PBEsol predicts that a (110) slab of Mn-Fe-Al compound MnFe4Al3 (P4/mmm) (t_film = 4.0 Å) has a γ_surf of 2.31 J m⁻².
LDA gives the (001) surface of Rb2TiBr4I2 (C2/m) (12.4 Å film) (remark: doubtful: it includes the strain energy of another functional's geometry) a γ_surf of 0.10 J m⁻².
PBEsol predicts that the (100) surface of InCrO3 (Pnma) (10.7 Å film) (remark: not the ground state) has a γ_surf of 1.48 J m⁻².
PBEsol predicts that a (100) slab of CdC4N2H4Cl2 (C2/m) (t_film = 17.3 Å) has a γ_surf of 0.06 J m⁻².
r2SCAN gives a (001) slab of ZrMoSi (zirconium molybdenum silicide) (Pnma) (t_film = 8.2 Å) a γ_surf of 2.54 J m⁻².
r²SCAN+SOC predicts that the (11-20) surface of BaSrPd2P2 (P-3m1) (8.3 Å film) has a γ_surf of 0.99 J m⁻².
rev-vdW-DF2 predicts that a (010) slab of ordered Hg0.4Zn0.6Se0.8Te0.2 (R3m) (t_film = 4.2 Å) (remark: doubtful: it includes the strain energy of another functional's geometry) has a γ_surf of 0.28 J m⁻².
BLYP gives a (110) slab of Ba2CdP2 (barium cadmium phosphide) (Cmc21) (t_film = 12.9 Å) (remark: doubtful: it includes the strain energy of another functional's geometry) a γ_surf of 0.67 J m⁻².
r2SCAN gives a (001) slab of Mn-Fe compound Mn2Fe (C2/c) (t_film = 3.9 Å) a γ_surf of 2.87 J m⁻².
PET-OMAD-S (machine-learned potential) predicts that the (11-20) surface of NbTi2SiC4 (P3m1) (6.5 Å film) has a γ_surf of 1.95 J m⁻².
HSE06 predicts that a (110) slab of Nb-W-Mo compound NbW3Mo2 (Imma) (t_film = 8.1 Å) (remark: doubtful: it includes the strain energy of another functional's geometry) has a γ_surf of 3.81 J m⁻².
SevenNet-0+D3(BJ) (machine-learned potential) predicts that a (001) slab of C2CsN5 (C2/c) (t_film = 9.0 Å) has a γ_surf of 0.12 J m⁻².
PET-MAD-S 1.6 (machine-learned potential) gives a (11-20) slab of SrMgAu2Ge2 (strontium magnesium gold germanide) (P-3m1) (t_film = 6.6 Å) a γ_surf of 0.82 J m⁻².
PET-OMAD-S (machine-learned potential) gives a (001) slab of Pd4P (palladium phosphide) (I41/a) (t_film = 8.3 Å) a γ_surf of 1.70 J m⁻².
PBEsol gives a (11-20) slab of Hf4ZnAlN2 (hafnium zinc aluminum nitride) (P-6m2) (t_film = 8.0 Å) a γ_surf of 2.20 J m⁻².
r2SCAN predicts that a (010) slab of ordered In0.8Al0.2P0.4Sb0.6 (Cm) (t_film = 6.5 Å) has a γ_surf of 0.56 J m⁻².
MS-B86bl gives a (100) slab of Rh-Ni-Zn compound Rh4NiZn (C2/m) (t_film = 13.0 Å) (remark: doubtful: it includes the strain energy of another functional's geometry) a γ_surf of 1.85 J m⁻².
r2SCAN gives the (100) surface of NbSiC2 (Pmn21) (7.9 Å film) a γ_surf of 1.94 J m⁻².
r²SCAN+rVV10 predicts that the (110) surface of YTaIr2Sb2 (Pmn21) (12.0 Å film) (remark: doubtful: it includes the strain energy of another functional's geometry) has a γ_surf of 2.08 J m⁻².
HSE06 predicts that a (010) slab of CCoFeGe2La2 (Cm) (t_film = 8.0 Å) (remark: doubtful: it includes the strain energy of another functional's geometry) has a γ_surf of 1.68 J m⁻².
PBEsol predicts that a (101) slab of Ti-Ga compound Ti5Ga3 (I4/mcm) (t_film = 8.9 Å) has a γ_surf of 2.03 J m⁻².
r2SCAN gives a (100) slab of CSi2Sn (Fmm2) (t_film = 5.5 Å) a γ_surf of 1.14 J m⁻².
r2SCAN gives a (110) slab of Hg-Tl compound HgTl (Pm-3m) (t_film = 13.3 Å) a γ_surf of 0.27 J m⁻².
PBEsol predicts that a (100) slab of Ru-Ni-Al compound Ru2Ni3Al5 (Cmmm) (t_film = 8.1 Å) has a γ_surf of 2.21 J m⁻².
r²SCAN+SOC predicts that the (110) surface of Pt3CuAl2 (P4/mmm) (8.0 Å film) (remark: doubtful: it includes the strain energy of another functional's geometry) has a γ_surf of 1.69 J m⁻².
SevenNet-l3i5 (machine-learned potential) gives a (101) slab of Ta-W-Zn compound Ta5W4Zn (P4/mmm) (t_film = 9.5 Å) a γ_surf of 3.27 J m⁻².
HSE06 predicts that the (010) surface of Sr2Ir2CuSi3 (Amm2) (10.5 Å film) (remark: doubtful: it includes the strain energy of another functional's geometry) has a γ_surf of 1.30 J m⁻².
PBEsol gives the (100) surface of V4Mo5 (I4/mmm) (9.1 Å film) a γ_surf of 3.62 J m⁻².
PBEsol predicts that a (110) slab of Sr-La-Ag compound SrLa2Ag (P4mm) (t_film = 5.3 Å) has a γ_surf of 0.65 J m⁻².
PET-MAD-S 1.6 (machine-learned potential) gives a (100) slab of FrAgS (francium silver sulfide) (Cmcm) (t_film = 10.7 Å) a γ_surf of 0.19 J m⁻².
PET-OMat-S+D3(BJ) (machine-learned potential) predicts that a (110) slab of BeOsSi (beryllium osmium silicide) (I4mm) (t_film = 10.5 Å) has a γ_surf of 2.70 J m⁻².
PBEsol predicts that the (101) surface of Sr6Sb3O2 (I4/mmm) (9.7 Å film) has a γ_surf of 0.56 J m⁻².